DFT results

crystal  space group  case  method  remark  result
PtAl  P213  free-standing 1.13 nm thick (111) film, 16 atomic layers, unlike faces with the top one Pt-terminated and cut 0.87 Å above the next Al layer, 300 K, current along [10-1]  PBEsol on rescaled r2SCAN geometries  not checked against measurements  width-normalised ballistic conductance for a chemical potential shift of -0.2 eV 3.42 G₀/nm; width-normalised ballistic conductance for a chemical potential shift of -0.1 eV 3.22 G₀/nm; width-normalised ballistic conductance for a chemical potential shift of +0.1 eV 3.75 G₀/nm; width-normalised ballistic conductance for a chemical potential shift of +0.2 eV 3.17 G₀/nm
TiSi2  Fddd  freestanding 0.43-nm-thick (001)-oriented thin film, with a the shortest axis and c the longest, 2 atomic layers, 300 K, current along [100]  RPBE on rescaled r2SCAN geometries  not checked against measurements  width-normalised ballistic conductance for a chemical potential shift of -0.2 eV 3.66 G₀/nm; width-normalised ballistic conductance for a chemical potential shift of -0.1 eV 4.19 G₀/nm; width-normalised ballistic conductance for a chemical potential shift of +0.1 eV 4.38 G₀/nm; width-normalised ballistic conductance for a chemical potential shift of +0.2 eV 4.28 G₀/nm
CoSi2  Fm-3m  freestanding 1.24-nm-thick (100)-oriented thin film, 9 atomic layers, both faces Si-terminated, with 7.1 N atoms/nm² adsorbed in an ordered layer on the top face, 300 K, current along [001]  PBEsol on rescaled r2SCAN geometries  not checked against measurements  ballistic conductance divided by width (Gb/W) 9.53 G₀/nm; Sharvin conductance per unit cross section GSh/A 0.596 ×10¹⁵ S/m²; ballistic G/A as a fraction of the bulk value 0.739; conductivity normalised by its bulk value at the same constant τ 0.598; ballistic conductance normalized to the clean-film value in the same crystallographic direction 0.642
Ru  P63/mmc  freestanding 0.64-nm-thick (0001)-oriented thin film, 3 atomic layers, 300 K, current along [1-100]  r2SCAN  not checked against measurements  ballistic conductance divided by width (Gb/W) 13.2 G₀/nm; Sharvin conductance per unit cross section GSh/A 1.59 ×10¹⁵ S/m²; ballistic G/A as a fraction of the bulk value 1.13; conductivity normalised by its bulk value at the same constant τ 0.967
MoP  P-6m2  free-standing 0.48 nm thick (0001) film, 3 atomic layers, both faces P-terminated, 300 K, current along [1-100]  PBEsol on rescaled r2SCAN geometries  not checked against measurements; a lower magnetic state may have been missed  width-normalised ballistic conductance for a chemical potential shift of -0.2 eV 8.28 G₀/nm; width-normalised ballistic conductance for a chemical potential shift of -0.1 eV 7.84 G₀/nm; width-normalised ballistic conductance for a chemical potential shift of +0.1 eV 8.20 G₀/nm; width-normalised ballistic conductance for a chemical potential shift of +0.2 eV 8.15 G₀/nm
W  Im-3m  freestanding 1.35-nm-thick (110)-oriented thin film, 6 atomic layers, 300 K, current along [001]  PBEsol + non-self-consistent spin-orbit coupling on rescaled r2SCAN geometries  not checked against measurements  ballistic conductance divided by width (Gb/W) 19.1 G₀/nm; Sharvin conductance per unit cross section GSh/A 1.11 ×10¹⁵ S/m²; ballistic G/A as a fraction of the bulk value 1.24; conductivity normalised by its bulk value at the same constant τ 1.07
Mo  Im-3m  freestanding 1.18-nm-thick (111)-oriented thin film, 13 atomic layers, 300 K, current along [10-1]  RPBE on rescaled r2SCAN geometries  not checked against measurements  width-normalised ballistic conductance for a chemical potential shift of -0.2 eV 9.64 G₀/nm; width-normalised ballistic conductance for a chemical potential shift of -0.1 eV 9.14 G₀/nm; width-normalised ballistic conductance for a chemical potential shift of +0.1 eV 6.98 G₀/nm; width-normalised ballistic conductance for a chemical potential shift of +0.2 eV 7.62 G₀/nm
NiAl  Pm-3m  freestanding 0.72-nm-thick (100)-oriented thin film, 5 atomic layers, both faces Al-terminated, with 6.1 Cl atoms/nm² adsorbed in an ordered layer on the top face, 300 K, current along [011]  r2SCAN  not checked against measurements  ballistic conductance divided by width (Gb/W) 7.49 G₀/nm; Sharvin conductance per unit cross section GSh/A 0.812 ×10¹⁵ S/m²; ballistic G/A as a fraction of the bulk value 0.789; conductivity normalised by its bulk value at the same constant τ 0.858
NiSi  Pnma  freestanding 3.06-nm-thick (001)-oriented thin film, 44 atomic layers, both faces Si-terminated and cut 0.59 Å above the next Ni layer, 300 K, current along [100]  RPBE on rescaled r2SCAN geometries  not checked against measurements; a slightly lower magnetic state may exist  ballistic conductance divided by width (Gb/W) 21.1 G₀/nm; Sharvin conductance per unit cross section GSh/A 0.524 ×10¹⁵ S/m²; ballistic G/A as a fraction of the bulk value 0.822; conductivity normalised by its bulk value at the same constant τ 0.686
MoSi2  I4/mmm  freestanding 0.68-nm-thick (110)-oriented thin film, 3 atomic layers, with 5.6 N atoms/nm² adsorbed in an ordered layer on the top face, 300 K, current along [1-10]  r2SCAN  not checked against measurements  ballistic conductance divided by width (Gb/W) 3.34 G₀/nm; Sharvin conductance per unit cross section GSh/A 0.381 ×10¹⁵ S/m²; ballistic G/A as a fraction of the bulk value 3.39; conductivity normalised by its bulk value at the same constant τ 2.32; ballistic conductance normalized to the clean-film value in the same crystallographic direction 0.584
Ir  Fm-3m  free-standing 0.89 nm thick (111) film, 4 atomic layers, 300 K, current along [10-1]  r2SCAN  not checked against measurements  width-normalised ballistic conductance for a chemical potential shift of -0.2 eV 20.9 G₀/nm; width-normalised ballistic conductance for a chemical potential shift of -0.1 eV 20.4 G₀/nm; width-normalised ballistic conductance for a chemical potential shift of +0.1 eV 19.0 G₀/nm; width-normalised ballistic conductance for a chemical potential shift of +0.2 eV 19.2 G₀/nm
Co  P63/mmc  free-standing 1.06 nm thick (10-10) film, 10 atomic layers, both faces Co-terminated and cut 0.71 Å above the next layer, 300 K, current along [0001]  PBEsol  not checked against measurements  width-normalised ballistic conductance for a chemical potential shift of -0.2 eV 13.7 G₀/nm; width-normalised ballistic conductance for a chemical potential shift of -0.1 eV 13.7 G₀/nm; width-normalised ballistic conductance for a chemical potential shift of +0.1 eV 15.0 G₀/nm; width-normalised ballistic conductance for a chemical potential shift of +0.2 eV 15.2 G₀/nm
IrAl  Pm-3m  freestanding 1.06-nm-thick (110)-oriented thin film, 5 atomic layers, with 7.9 N atoms/nm² adsorbed in an ordered layer on the top face, 300 K, current along [001]  RPBE on rescaled r2SCAN geometries  not checked against measurements  width-normalised ballistic conductance for a chemical potential shift of -0.2 eV 10.7 G₀/nm; width-normalised ballistic conductance for a chemical potential shift of -0.1 eV 9.47 G₀/nm; width-normalised ballistic conductance for a chemical potential shift of +0.1 eV 8.48 G₀/nm; width-normalised ballistic conductance for a chemical potential shift of +0.2 eV 8.55 G₀/nm
TiN  Fm-3m  freestanding 1.06-nm-thick (100)-oriented thin film, 5 atomic layers, 300 K, current along [001]  PBEsol on rescaled r2SCAN geometries  not checked against measurements  width-normalised ballistic conductance for a chemical potential shift of -0.2 eV 15.2 G₀/nm; width-normalised ballistic conductance for a chemical potential shift of -0.1 eV 15.6 G₀/nm; width-normalised ballistic conductance for a chemical potential shift of +0.1 eV 16.1 G₀/nm; width-normalised ballistic conductance for a chemical potential shift of +0.2 eV 16.0 G₀/nm
RhAl  Pm-3m  free-standing 0.77 nm thick (111) film, 9 atomic layers, both faces Al-terminated, 300 K, current along [10-1]  PBEsol + non-self-consistent spin-orbit coupling on rescaled r2SCAN geometries  not checked against measurements  width-normalised ballistic conductance for a chemical potential shift of -0.2 eV 6.03 G₀/nm; width-normalised ballistic conductance for a chemical potential shift of -0.1 eV 5.42 G₀/nm; width-normalised ballistic conductance for a chemical potential shift of +0.1 eV 5.78 G₀/nm; width-normalised ballistic conductance for a chemical potential shift of +0.2 eV 6.16 G₀/nm
CoAl  Pm-3m  free-standing 1.2 nm thick (110) film, 6 atomic layers, with 8.9 O atoms/nm² adsorbed in an ordered layer on the top face, 300 K, current along [001]  r2SCAN on rescaled PBEsol geometries  not checked against measurements  ballistic conductance divided by width (Gb/W) 10.5 G₀/nm; Sharvin conductance per unit cross section GSh/A 0.679 ×10¹⁵ S/m²; ballistic G/A as a fraction of the bulk value 1.63; conductivity normalised by its bulk value at the same constant τ 1.19; ballistic conductance normalized to the clean-film value in the same crystallographic direction 0.992